Computed values

| formula | system | method | remark | initial-state oxygen 1s core-electron binding energy minus its mean value in the film without defects [eV] | initial-state O 1s core-level binding energy shift relative to the same atom in the defect-free structure [eV] |
|---|---|---|---|---|---|
| indium zinc oxide (amorphous, 1 In per 3 Zn) | O atom (neighbours Zn at 1.96 Å (which has 4 O), Zn at 2.02 Å (3 O), Zn at 2.09 Å (4 O), In at 2.23 Å (6 O); 2.58 Å from the defect) at interstitial H (charge -1; as H on metal; nearest metals Zn at 1.6 Å, Zn at 1.7 Å, Zn at 2.7 Å, In at 2.9 Å and Zn at 3.2 Å) | r2SCAN | not checked against measurements; a learned potential made the glass; usually not the lowest form at this charge; includes a lasting rearrangement of the glass; without the cell's charged background, about 0.2 eV higher per unit of positive charge; with the core hole its sign may differ | -0.24 | -0.46 |